First-principles data

Crystal; System; Theory; Remark; Result
XeF2 adsorbed on amorphous SiO2 with 4.1 Si-CH3 per nm²; coverage 0.69 per nm², intact; ωB97M-V//r2SCAN+rVV10; "not checked against measurements; one small patch, and a learned potential made the glass; at best metastable, as a reacted form is lower in r2SCAN+rVV10"; adsorbate binding energy Eb (more negative = stronger binding) -0.53 eV
Pt(MeCp)Me3 adsorbed on bare Si(100), with buckled dimers (p(2×2)); molecular adsorption, coverage 0.85 nm⁻²; RPBE-D3//r2SCAN+rVV10; "the same calculation in r2SCAN+rVV10 missed its lab check; partly dissociated, with a bond stretched by over 18%; at best metastable, as a reacted form is lower in r2SCAN+rVV10"; adsorbate binding energy Eb (more negative = stronger binding) -1.58 eV
AlCl3 adsorbed on chlorinated α-Al2O3(0001), with 5.1 terminal Cl and 5.1 bridging OH per nm²; molecular adsorption, coverage 0.73 nm⁻²; r2SCAN+rVV10; "not checked against measurements; counts from the monomer, though the vapour can be largely dimers"; adsorbate binding energy Eb (more negative = stronger binding) -0.74 eV
atomic H adsorbed on fluorinated monoclinic HfO2(001), with 7.6 bridging F per nm²; coverage 0.95 per nm²; rev-vdW-DF2//r2SCAN+rVV10; "not checked against measurements; one of several forms of this termination; the surface is metastable, as it has a lower form"; "adsorbate binding energy Eb (more negative = stronger binding) -0.93 eV; energy of adsorption from half an isolated H2 molecule 1.50 eV"